Simulation summary

Compound  Space group  Case  Functional  Remark  Result
diamond cubic Si  Fd$\bar{3}$m  S–Cl defect pair (S$_{\mathrm{Si}}$–Cl$_{\mathrm{i}}$), charge 0, spin 1/2, about Cs symmetry, nucleus: Si with 1 Cl at 2.09 Å and 3 Si at 2.32 to 2.34 Å, 4.77 Å from the atom with the most spin  r2SCAN on HSE06 geometries  -  N↑ − N↓ in the atom's Voronoi cell 0.056 electrons
4H-SiC  P63mc  As on Si's site next to interstitial C, 4H polytype, charge 0, spin 1/2, on the hexagonal site of Si, about Cs symmetry, nucleus: C with 3 Si at 1.87 to 1.90 Å and 1 As at 1.90 Å, 3.0 Å from the atom with the most spin, mean of 2 alike  r2SCAN on HSE06 geometries  -  N↑ − N↓ in the atom's Voronoi cell 0.030 electrons
α-quartz SiO$_{2}$  P3$_{2}$21  C-on-O substitution, charge +1, spin 1/2, about C1 symmetry, nucleus: Si with 3 O at 1.61 to 1.64 Å and 1 C at 1.85 Å, 1.85 Å from the atom with the most spin  r2SCAN on HSE06 geometries  this charge is never the stable one  N↑ − N↓ in the atom's Voronoi cell 0.022 electrons
beta-Si$_{3}$N$_{4}$  P6$_{3}$/m  Al–C defect pair (Al$_{\mathrm{Si}}$–C$_{\mathrm{Si}}$), charge 0, spin 1/2, about C1 symmetry, nucleus: Si with 4 N at 1.72 to 1.74 Å, 1.72 Å from the atom with the most spin, the lower in isotropic coupling's size of 2 such  DFT-HSE06  -  N↑ − N↓ in the atom's Voronoi cell 0.011 electrons; spin-up minus spin-down s occupation in the atom's PAW sphere -0.003 electrons; site-projected net spin of p character (PAW sphere) -0.005 electrons; atomic d spin population ρ$_{d}$ (PAW sphere) 0.010 electrons
m-HfO$_{2}$  -  Ti-on-Hf substitution, charge -2, spin 1, about C1 symmetry, nucleus: Ti with 7 O at 2.14 to 2.34 Å, part of the defect and with the most spin  PBEsol on HSE06 geometries  -  N↑ − N↓ in the atom's Voronoi cell 1.375 electrons